Computed values

At the r2SCAN level, L12 NbZn3 [Pm-3m] shows a unscreened plasma energy of free electrons of 4.61 eV, a lowest plasmon of 15.10 eV, a sunlight absorbed by an opaque piece of 52 %, a daylight through a 10 nm film of 40 % and a mean interband ε2 from 800 to 2500 nm of 18.
According to r2SCAN, tetragonal Ca2Ni6As5 [I4/mmm] has a unscreened plasma energy of free electrons of 3.99 eV, a least unscreened plasma energy over polarisations of 2.98 eV, a lowest plasmon of 17.48 eV, a plasmonic quality −ε1/ε2 at 633 nm of 0.09, a sunlight absorbed by an opaque piece of 44 % and a daylight through a 10 nm film of 37 %.
At the r2SCAN level, tetragonal Ca2MgAg2 [P4/mbm] shows a unscreened plasma energy of free electrons of 5.24 eV, a least unscreened plasma energy over polarisations of 5.09 eV, a lowest plasmon of 4.55 eV, a width of clear window above plasmon of 0.00 eV, a plasmonic quality −ε1/ε2 at 633 nm of 2.3 and a sunlight absorbed by an opaque piece of 21 %.
At the r²SCAN+rVV10 level, tetragonal Ba2IrGaN [P4/mmm] shows a unscreened plasma energy of free electrons of 3.39 eV, a lowest plasmon of 10.65 eV, a plasmonic quality −ε1/ε2 at 633 nm of 1.2, a sunlight absorbed by an opaque piece of 39 %, a daylight through a 10 nm film of 54 % and a mean interband ε2 from 800 to 2500 nm of 39.
According to r²SCAN+rVV10, monoclinic La4AsPS2 [P2/m] has a unscreened plasma energy of free electrons of 4.17 eV, a least unscreened plasma energy over polarisations of 4.02 eV, a lowest plasmon of 1.54 eV, a width of clear window above plasmon of 0.49 eV, a sunlight absorbed by an opaque piece of 56 % and a daylight through a 10 nm film of 70 %.
According to r2SCAN, tetragonal Sc5Mg4Au [P4/mmm] has a unscreened plasma energy of free electrons of 3.54 eV, a least unscreened plasma energy over polarisations of 3.12 eV, a lowest plasmon of 11.99 eV, a plasmonic quality −ε1/ε2 at 633 nm of 0.20, a sunlight absorbed by an opaque piece of 43 % and a daylight through a 10 nm film of 31 %.
At the r2SCAN level, orthorhombic Ca6Ag2Al [Fmmm] shows a unscreened plasma energy of free electrons of 2.98 eV, a least unscreened plasma energy over polarisations of 2.31 eV, a lowest plasmon of 3.45 eV, a width of clear window above plasmon of 0.00 eV, a plasmonic quality −ε1/ε2 at 633 nm of 1.8 and a sunlight absorbed by an opaque piece of 30 %.
At the r2SCAN level, orthorhombic Hf6NbAl5 [Cmmm] shows a unscreened plasma energy of free electrons of 2.67 eV, a least unscreened plasma energy over polarisations of 2.40 eV, a lowest plasmon of 17.07 eV, a plasmonic quality −ε1/ε2 at 633 nm of 0.01, a sunlight absorbed by an opaque piece of 41 % and a daylight through a 10 nm film of 19 %.
At the r2SCAN level, monoclinic Ag3Ga3Al2 [C2/m] shows a unscreened plasma energy of free electrons of 6.52 eV, a least unscreened plasma energy over polarisations of 5.50 eV, a lowest plasmon of 11.15 eV, a plasmonic quality −ε1/ε2 at 633 nm of 0.53, a sunlight absorbed by an opaque piece of 26 % and a daylight through a 10 nm film of 14 %.
At the r2SCAN level, Y4PdPSe2 [P2/m] shows a unscreened plasma energy of free electrons of 2.64 eV, a least unscreened plasma energy over polarisations of 1.99 eV, a lowest plasmon of 15.55 eV, a sunlight absorbed by an opaque piece of 58 %, a daylight through a 10 nm film of 55 % and a width of hyperbolic range of 0.00 eV.
At the r2SCAN level, trigonal CeAl2Ge2 [P-3m1] shows a unscreened plasma energy of free electrons of 3.85 eV, a lowest plasmon of 14.68 eV, a sunlight absorbed by an opaque piece of 51 %, a daylight through a 10 nm film of 26 % and a mean interband ε2 from 800 to 2500 nm of 18.
According to r2SCAN, cubic Nb3Rh [Fm-3m] has a unscreened plasma energy of free electrons of 4.31 eV, a lowest plasmon of 10.80 eV, a plasmonic quality −ε1/ε2 at 633 nm of 0.37, a sunlight absorbed by an opaque piece of 29 %, a daylight through a 10 nm film of 9 % and a mean interband ε2 from 800 to 2500 nm of 72.
According to r2SCAN, CeMg [P4/mmm] has a unscreened plasma energy of free electrons of 2.83 eV, a least unscreened plasma energy over polarisations of 2.74 eV, a lowest plasmon of 10.85 eV, a plasmonic quality −ε1/ε2 at 633 nm of 0.20, a sunlight absorbed by an opaque piece of 41 % and a daylight through a 10 nm film of 29 %.
At the r2SCAN level, orthorhombic La2GaSi [Amm2] shows a unscreened plasma energy of free electrons of 2.67 eV, a least unscreened plasma energy over polarisations of 1.79 eV, a lowest plasmon of 12.57 eV, a sunlight absorbed by an opaque piece of 51 %, a daylight through a 10 nm film of 25 % and a width of hyperbolic range of 0.00 eV.
According to r2SCAN, tetragonal Pd5InBi [P4/mmm] has a unscreened plasma energy of free electrons of 3.77 eV, a least unscreened plasma energy over polarisations of 3.36 eV, a lowest plasmon of 9.49 eV, a plasmonic quality −ε1/ε2 at 633 nm of 0.62, a sunlight absorbed by an opaque piece of 34 % and a daylight through a 10 nm film of 23 %.
According to r2SCAN, LaRh6Sb4 [P-6m2] has a unscreened plasma energy of free electrons of 2.65 eV, a least unscreened plasma energy over polarisations of 2.54 eV, a lowest plasmon of 17.15 eV, a sunlight absorbed by an opaque piece of 49 %, a daylight through a 10 nm film of 22 % and a width of hyperbolic range of 0.00 eV.
According to r2SCAN, tetragonal Pd5InBi2 [I4/mmm] has a unscreened plasma energy of free electrons of 4.91 eV, a least unscreened plasma energy over polarisations of 4.82 eV, a lowest plasmon of 11.00 eV, a plasmonic quality −ε1/ε2 at 633 nm of 0.31, a sunlight absorbed by an opaque piece of 35 % and a daylight through a 10 nm film of 21 %.
At the r2SCAN level, cubic Ba4Bi3InO12 [Im-3m] shows a unscreened plasma energy of free electrons of 2.16 eV, a lowest plasmon of 1.47 eV, a width of clear window above plasmon of 0.91 eV, a sunlight absorbed by an opaque piece of 71 %, a daylight through a 10 nm film of 90 % and a mean interband ε2 from 800 to 2500 nm of 7.5.
At the r2SCAN level, hexagonal Ti3Mn2Ga3 [P-62m] shows a unscreened plasma energy of free electrons of 3.27 eV, a least unscreened plasma energy over polarisations of 2.32 eV, a lowest plasmon of 16.36 eV, a plasmonic quality −ε1/ε2 at 633 nm of 0.12, a sunlight absorbed by an opaque piece of 42 % and a daylight through a 10 nm film of 23 %.
According to r2SCAN, tetragonal SrPdAlSi2 [I-4m2] has a unscreened plasma energy of free electrons of 4.43 eV, a least unscreened plasma energy over polarisations of 3.67 eV, a lowest plasmon of 14.98 eV, an interband onset of 0.35 eV, a sunlight absorbed by an opaque piece of 51 % and a daylight through a 10 nm film of 30 %.
At the r2SCAN level, orthorhombic AgSn5 [Cmmm] shows a unscreened plasma energy of free electrons of 8.02 eV, a least unscreened plasma energy over polarisations of 5.55 eV, a lowest plasmon of 12.80 eV, a plasmonic quality −ε1/ε2 at 633 nm of 1.3, a sunlight absorbed by an opaque piece of 16 % and a daylight through a 10 nm film of 13 %.
According to r2SCAN, tetragonal Sr2IrZn3Ge4 [P-4m2] has a unscreened plasma energy of free electrons of 5.14 eV, a least unscreened plasma energy over polarisations of 3.33 eV, a lowest plasmon of 14.17 eV, a plasmonic quality −ε1/ε2 at 633 nm of 0.41, a sunlight absorbed by an opaque piece of 37 % and a daylight through a 10 nm film of 37 %.
According to r2SCAN, tetragonal SrGa3Ge [I4mm] has a unscreened plasma energy of free electrons of 5.25 eV, a least unscreened plasma energy over polarisations of 2.34 eV, a lowest plasmon of 13.18 eV, a sunlight absorbed by an opaque piece of 37 %, a daylight through a 10 nm film of 17 % and a width of hyperbolic range of 0.00 eV.
At the r²SCAN+rVV10 level, PdPt2Bi4 [C2/m] shows a unscreened plasma energy of free electrons of 5.36 eV, a least unscreened plasma energy over polarisations of 4.24 eV, a lowest plasmon of 15.41 eV, a plasmonic quality −ε1/ε2 at 633 nm of 0.64, a sunlight absorbed by an opaque piece of 30 % and a daylight through a 10 nm film of 24 %.